- Ba2Y2O5 [#12]: r2SCAN conduction-band effective mass 0.71 m_0
- Bi2OTe2 [#12]: HLE16 conduction-band effective mass 0.28 m_0